crystal  case  theory  remark  result
BeO (wurtzite), Zn content 4.17% of cation sites  zero stress, single Be46Zn2O48 SQS, monodomain state  LDA  not checked against measurements  piezo coefficient d33 1.3 pm/V; piezo coefficient d31 -0.7 pm/V; piezo coefficient d15 -1.0 pm/V; effective thin-film piezoelectric constant d33,f, clamped in plane, along c 1.01 pm/V
polar orthorhombic (Pca21) ZrO2 with Se on 6.25% of the anion sites  unstressed Zr32O60Se4 supercell, single-domain, long axis labelled 1, positive 3 along the polarization relative to the fluorite parent phase  r²SCAN+rVV10  not checked against measurements  piezo coefficient d33 -6.4 pm/V; piezo coefficient d31 -1.6 pm/V; piezo coefficient d32 -0.9 pm/V; piezo coefficient d15 -1.7 pm/V; piezo coefficient d24 5.9 pm/V; effective thin-film piezoelectric constant d33,f, clamped in plane, along c -7.42 pm/V
ZnO (wurtzite), Cd content 41.7% of cation sites  zero stress, single Zn28Cd20O48 SQS, monodomain state  r2SCAN  the same calculation in r2SCAN+rVV10 missed its lab check; the gap is narrow, which makes responses unsure  piezo coefficient d33 21.3 pm/V; piezo coefficient d31 -10.1 pm/V; piezo coefficient d15 -19.5 pm/V; effective thin-film piezoelectric constant d33,f, clamped in plane, along c 8.56 pm/V
Hf0.5Zr0.5O2:Ce (Pca2₁, Ce on 6.25% of cation sites)  stress-free, one Hf15Zr15Ce2O64 SQS, monodomain, 1 = long axis, 3 = polarization direction with fluorite as the nonpolar reference  LDA  not checked against measurements  piezo coefficient d33 -3.4 pm/V; piezo coefficient d31 -0.8 pm/V; piezo coefficient d32 -2.3 pm/V; piezo coefficient d15 -1.3 pm/V; piezo coefficient d24 8.5 pm/V; effective thin-film piezoelectric constant d33,f, clamped in plane, along c -4.54 pm/V
wurtzite-structure Al0.75Sc0.25N containing 4.17 at.% calcium and 4.17 at.% hafnium relative to total cations  zero stress, single Al32Sc12Hf2Ca2N48 SQS, monodomain state  HSE06  the same calculation in r2SCAN+rVV10 missed its lab check  piezo coefficient d33 18.0 pm/V; piezo coefficient d31 -6.8 pm/V; piezo coefficient d15 -2.9 pm/V; effective thin-film piezoelectric constant d33,f, clamped in plane, along c 10.28 pm/V
wurtzite-structure GaN with 6.25% anion-site occupancy by oxygen and 2.08% charge-compensating metal-site vacancies  Ga47N45O3 periodic cell, no epitaxial constraint, relaxed lattice, free of domain walls  HSE06  the same calculation in r2SCAN+rVV10 missed its lab check  piezo coefficient d33 2.7 pm/V; piezo coefficient d31 -1.5 pm/V; piezo coefficient d15 -3.2 pm/V; effective thin-film piezoelectric constant d33,f, clamped in plane, along c 1.95 pm/V
HfO2:Sn (Pca2₁, Sn on 12.5% of cation sites)  stress-free, one Hf28Sn4O64 SQS, monodomain, 1 = long axis, 3 = polarization direction with fluorite as the nonpolar reference  r²SCAN+rVV10  not checked against measurements  piezo coefficient d33 -3.2 pm/V; piezo coefficient d31 -6.6 pm/V; piezo coefficient d32 -1.1 pm/V; piezo coefficient d15 -4.5 pm/V; piezo coefficient d24 4.4 pm/V; effective thin-film piezoelectric constant d33,f, clamped in plane, along c -4.93 pm/V
wurtzite Al0.67Sc0.33N carrying Si on the cation sublattice at 4.17% site occupancy and C on the anion sublattice at 4.17% site occupancy  zero stress, single Al30Sc16Si2C2N46 SQS, monodomain state  r2SCAN  the same calculation in r2SCAN+rVV10 missed its lab check  piezo coefficient d33 18.5 pm/V; piezo coefficient d31 -6.6 pm/V; piezo coefficient d15 -2.2 pm/V; effective thin-film piezoelectric constant d33,f, clamped in plane, along c 10.82 pm/V
Al0.67Sc0.33N (wurtzite), La content 16.7% of cation sites  zero stress, single Al24Sc16La8N48 SQS, monodomain state  HSE06  the same calculation in r2SCAN+rVV10 missed its lab check  piezo coefficient d33 21.9 pm/V; piezo coefficient d31 -9.6 pm/V; piezo coefficient d15 -6.3 pm/V; effective thin-film piezoelectric constant d33,f, clamped in plane, along c 10.58 pm/V
Hf0.5Zr0.5O2, polar orthorhombic Pca21 structure, O sublattice 6.25% vacant with no charge compensation  stress-free, one Hf16Zr16O60 SQS, monodomain, 1 = long axis, 3 = polarization direction with fluorite as the nonpolar reference  LDA  not checked against measurements  piezo coefficient d33 -7.8 pm/V; piezo coefficient d31 0.5 pm/V; piezo coefficient d32 -1.7 pm/V; piezo coefficient d15 -1.5 pm/V; piezo coefficient d24 8.0 pm/V; effective thin-film piezoelectric constant d33,f, clamped in plane, along c -8.27 pm/V
polar orthorhombic HfO2 whose cation sites are 3.12% La and 3.12% Al, with 1.56% of the O sites vacant to compensate  stress-free, one Hf30LaAlO63 SQS, monodomain, 1 = long axis, 3 = polarization direction with fluorite as the nonpolar reference  r²SCAN+rVV10  not checked against measurements  piezo coefficient d33 -3.0 pm/V; piezo coefficient d31 -2.0 pm/V; piezo coefficient d32 -2.6 pm/V; piezo coefficient d15 -2.4 pm/V; piezo coefficient d24 5.1 pm/V; effective thin-film piezoelectric constant d33,f, clamped in plane, along c -4.40 pm/V
AlN (wurtzite), La content 25% of cation sites  zero stress, single Al36La12N48 SQS, monodomain state  PBEsol  the same calculation in r2SCAN+rVV10 missed its lab check  piezo coefficient d33 8.4 pm/V; piezo coefficient d31 -4.6 pm/V; piezo coefficient d15 -10.5 pm/V; effective thin-film piezoelectric constant d33,f, clamped in plane, along c 4.86 pm/V
Ga0.75Sc0.25N (wurtzite), Gd content 12.5% of cation sites  zero stress, single Ga30Sc12Gd6N48 SQS, monodomain state  HSE06  the same calculation in r2SCAN+rVV10 missed its lab check  piezo coefficient d33 17.4 pm/V; piezo coefficient d31 -6.7 pm/V; piezo coefficient d15 -3.1 pm/V; effective thin-film piezoelectric constant d33,f, clamped in plane, along c 9.69 pm/V
vacancy-compensated Pb-doped Pca2₁ HfO2, Pb on 3.12% of cation sites and vacancies on 1.56% of O sites  stress-free, one Hf31PbO63 SQS, monodomain, 1 = long axis, 3 = polarization direction with fluorite as the nonpolar reference  PBEsol  not checked against measurements  piezo coefficient d33 -1.8 pm/V; piezo coefficient d31 -2.7 pm/V; piezo coefficient d32 -2.5 pm/V; piezo coefficient d15 -2.6 pm/V; piezo coefficient d24 7.4 pm/V; effective thin-film piezoelectric constant d33,f, clamped in plane, along c -3.47 pm/V
wurtzite-structure AlN containing 4.17 at.% magnesium and 4.17 at.% titanium relative to total cations  zero stress, single Al44Mg2Ti2N48 SQS, monodomain state  LDA  the same calculation in r2SCAN+rVV10 missed its lab check  piezo coefficient d33 7.3 pm/V; piezo coefficient d31 -2.9 pm/V; piezo coefficient d15 -3.0 pm/V; effective thin-film piezoelectric constant d33,f, clamped in plane, along c 5.25 pm/V
wurtzite-structure ZnO containing 4.17 at.% lithium and 4.17 at.% yttrium relative to total cations  zero stress, single Zn44Li2Y2O48 SQS, monodomain state  r²SCAN+rVV10  this method missed its lab check  piezo coefficient d33 19.2 pm/V; piezo coefficient d31 -9.0 pm/V; piezo coefficient d15 -14.9 pm/V; effective thin-film piezoelectric constant d33,f, clamped in plane, along c 8.47 pm/V
wurtzite Al0.67Sc0.33N carrying Ti on the cation sublattice at 4.17% site occupancy and C on the anion sublattice at 4.17% site occupancy  zero stress, single Al30Sc16Ti2C2N46 SQS, monodomain state  HSE06  the same calculation in r2SCAN+rVV10 missed its lab check  piezo coefficient d33 25.8 pm/V; piezo coefficient d31 -9.0 pm/V; piezo coefficient d15 -1.8 pm/V; effective thin-film piezoelectric constant d33,f, clamped in plane, along c 13.69 pm/V
wurtzite AlN with Lu on 8.33% of the cation sites  stress-free, one quasi-random Al44Lu4N48 cell, single domain  HSE06  the same calculation in r2SCAN+rVV10 missed its lab check  piezo coefficient d33 7.5 pm/V; piezo coefficient d31 -3.0 pm/V; piezo coefficient d15 -2.8 pm/V; effective thin-film piezoelectric constant d33,f, clamped in plane, along c 5.32 pm/V
polar orthorhombic ZrO2 whose cation sites are 6.25% La and 3.12% Ti, with 1.56% of the O sites vacant to compensate  stress-free, one Zr29La2TiO63 SQS, monodomain, 1 = long axis, 3 = polarization direction with fluorite as the nonpolar reference  HSE06  not checked against measurements  piezo coefficient d33 -1.8 pm/V; piezo coefficient d31 -6.7 pm/V; piezo coefficient d32 -2.9 pm/V; piezo coefficient d15 -7.0 pm/V; piezo coefficient d24 7.8 pm/V; effective thin-film piezoelectric constant d33,f, clamped in plane, along c -4.20 pm/V
polar orthorhombic ZrO2 whose cation sites are 6.25% La and 6.25% Al, with 3.12% of the O sites vacant to compensate  stress-free, one Zr28La2Al2O62 SQS, monodomain, 1 = long axis, 3 = polarization direction with fluorite as the nonpolar reference  r²SCAN+rVV10  not checked against measurements; the polar phase is strongly distorted  piezo coefficient d33 -3.2 pm/V; piezo coefficient d31 5.3 pm/V; piezo coefficient d32 -7.7 pm/V; piezo coefficient d15 2.4 pm/V; piezo coefficient d24 19.7 pm/V; effective thin-film piezoelectric constant d33,f, clamped in plane, along c -4.23 pm/V
polar o-phase HfO2 with Zr on 75% of cation sites, the dopants occupying neighbouring cation planes one after another, perpendicular to the Pca2_1 c axis  unstressed Zr24Hf8O64 supercell, single-domain, long axis labelled 1, positive 3 along the polarization relative to the fluorite parent phase  PBEsol  not checked against measurements  piezo coefficient d33 -2.4 pm/V; piezo coefficient d31 -2.3 pm/V; piezo coefficient d32 -2.7 pm/V; piezo coefficient d15 -2.9 pm/V; piezo coefficient d24 9.0 pm/V; effective thin-film piezoelectric constant d33,f, clamped in plane, along c -4.04 pm/V
wurtzite Al0.75Sc0.25N:Ge with 12.5% cation-site substitution and 4.17% of cation sites vacant for charge compensation  zero stress, single Al28Sc12Ge6N48 SQS, monodomain state  r²SCAN+rVV10  this method missed its lab check  piezo coefficient d33 12.6 pm/V; piezo coefficient d31 -4.2 pm/V; piezo coefficient d15 -2.9 pm/V; effective thin-film piezoelectric constant d33,f, clamped in plane, along c 8.86 pm/V
wurtzite AlN with a La cation site fraction of 8.33% and every dopant column along c fully occupied  Al44La4N48 periodic cell, no epitaxial constraint, relaxed lattice, free of domain walls  r2SCAN  the same calculation in r2SCAN+rVV10 missed its lab check  piezo coefficient d33 3.4 pm/V; piezo coefficient d31 -1.7 pm/V; piezo coefficient d15 -4.8 pm/V; effective thin-film piezoelectric constant d33,f, clamped in plane, along c 2.55 pm/V
wurtzite-structure AlN containing 4.17 at.% magnesium and 4.17 at.% hafnium relative to total cations  zero stress, single Al44Mg2Hf2N48 SQS, monodomain state  PBEsol  the same calculation in r2SCAN+rVV10 missed its lab check  piezo coefficient d33 7.9 pm/V; piezo coefficient d31 -3.2 pm/V; piezo coefficient d15 -3.2 pm/V; effective thin-film piezoelectric constant d33,f, clamped in plane, along c 5.67 pm/V